Calculated properties

| crystal | space group | system | theory | remark | result |
|---|---|---|---|---|---|
| CuCNSe | R3m, rhombohedral | - | RPA@r2SCAN | - | ΔH$_f$ 0.26 eV per atom |
| Rb2AgRhF6 | Fm-3m | - | DFT-PBEsol | - | softest optical mode frequency at q = 0 (negative if unstable) -27.60 cm-1 |
| ordered Ge$_{0.75}$Sn$_{0.25}$ | P-6m2, hexagonal | - | DFT (r2SCAN) | doubtful; metallic, and in good metals electrons carry most of the heat; the lattice part leaves out scattering by electrons, so may be too high | lattice contribution to the c-axis thermal conductivity at 300 K 16.72 W m⁻¹ K⁻¹ |
| Pb$_5$Si$_3$ | Cm, monoclinic | - | WC | - | density of states within about 0.2 eV of the Fermi energy 0.175 states/eV per atom |
| RbVTe$_3$ | C222$_1$, orthorhombic | on the lattice of CsVTe3 | DFT-PBEsol | - | nearest-neighbor distance averaged over all atoms 2.783 Å; mean Rb-site bond distance (CN = 12) 3.903 Å |
| ZrNiGe | P-62m, hexagonal | - | DFT-PBEsol | - | elastic modulus C$_{33}$ 260.0 GPa; elastic modulus C$_{44}$ 116.9 GPa; VRH Poisson's ratio 0.301; v$_L$ (polycrystal) 5.738 km s⁻¹; v$_t$ (polycrystal) 3.058 km s⁻¹; θ$_D$ from the mean sound velocity 410.2 K |
| zinc-blende Si$_{0.5}$Ge$_{0.5}$ | - | +0.75% uniaxial strain along [110] | DFT-PBEsol | - | ΔE vs. the undeformed cell 0.501 meV atom⁻¹; σ$_{uniaxial}$ (tensile > 0) 1.069 GPa |
| ErPtBi | F-43m, cubic | -2% biaxial strain in the (001) plane | DFT-PBEsol | - | crystal density 13.16 g/cm^3; nearest-neighbor distance averaged over all atoms 2.862 Å; shortest bond length from Er to its first coordination sphere 2.862 Å; d$_{max}$ from Er to its first coordination shell 2.862 Å; strain perpendicular to the (001) plane 1.880 % |
| Al$_2$PBi | Pmc2$_1$, orthorhombic | - | DFT-PBEsol | - | volume per atom 25.5 Å³/atom |
| CuO (copper monoxide) | P4$_2$/mmc, tetragonal | +2.4% uniaxial strain along [001], other dimensions held | DFT (r2SCAN) | - | basal-plane resistivity due to electron-phonon scattering at 300 K 47.71 micro-ohm cm; phonon contribution to the c-axis resistivity at 300 K 22.23 micro-ohm cm; EPC constant λ 0.423; electron MFP at 300 K 3.715 nm |
| CdZn$_7$Se$_2$Te$_6$ | Pmm2, orthorhombic | +1.6% biaxial strain in the (010) plane | DFT-PBEsol | - | volume per atom 27.7 Å³/atom |
| AuGa$_4$AlSb$_6$ | P3m1, trigonal | - | HISS+SOC | - | calculated energy gap 0.00 eV |